- amorphous In-Ga oxide (In:Ga = 1:5), O atom (bonded to 1 In and 2 Ga; 3.28 Å from the defect) at an O vacancy with two H 4.2 and 7.2 Å away (charge +2; as one H on metal and a hydroxyl; the missing O was bonded to 3 Ga; the metals nearest to the vacant site are Ga at 1.9 Å, Ga at 2.2 Å, Ga at 2.3 Å, Ga at 3.0 Å and Ga at 3.0 Å): r2SCAN (remark: such values missed their lab check; a learned potential made the glass) ¹⁷O C_Q 5.30 MHz, η (EFG) 0.62
- hydroxylated anatase TiO₂(001) slab with 4.7 terminally bound OH per nm² of surface, N atom (in C6H18N3Zr; bonded to 2 C and Zr) of the adsorbed product of the step O-H* + Zr(NMe2)4 → O-Zr(NMe2)3* + HNMe2, adsorption density 0.78 nm⁻²: r²SCAN ΔSCF on r²SCAN+rVV10 geometries (remark: its lab check passed, but had no case like this; the real surface's full reconstruction is left out; the product may have lower forms) N 1s BE (vs. E_vac of the adsorbate-free surface, one-point calibration to experiment) 403.01 eV
- free-standing 1T-PtSe₂ monolayer with Mn at the Pt site: HSE06 (remark: a hybrid suits the metal reservoir poorly; not checked against measurements) formation energy when neutral (from α-Mn and fcc Pt) -0.16 eV
- amorphous In-Ga-Zn oxide (In:Ga:Zn = 2:3:1), O atom (bonded to 2 In, 1 Ga and 1 Zn at 1.93 to 2.21 Å), defect-free, quenched sample 5: HSE06 on r²SCAN geometries (remark: such values missed their lab check; a learned potential made the glass) ¹⁷O C_Q -2.15 MHz